Computed values

N2O/β-Si3N4(0001) with 6.0 F nm⁻² and 6.0 NH nm⁻², molecular adsorption, coverage 0.67 nm⁻² by r2SCAN+rVV10 -> shortest nonbonded distance from O of the adsorbed species to H of the substrate surface 2.32 Å, largest N-O bond length change upon adsorption 0.003 Å, largest Δr(N–N) upon adsorption -0.002 Å